| formula | case | functional | remark | E$_B$(F 1s) − E$_B$(F 1s, F bonded to N in NF$_3$ gas) [eV] |
|---|---|---|---|---|
| HfO$_2$ (amorphous, 6.7 surface F per nm²) | F atom (bonded to 4 Hf of the surface) of reacted NF3 (split into NO (with O from the slab, with no bond to the surface) and 3 × F (on Hf)), adsorbed at an areal density of 0.84/nm² | PBEsol ΔSCF on r2SCAN+rVV10 geometries | not checked against measurements; one small patch, and a learned potential made the glass; the surface is metastable, as it has a lower form; other products may be lower | -3.59 |